BLYP+D3(BJ) run on monoclinic Ga8SeS7 [No. 8] finished: computed Eg = 1.64 eV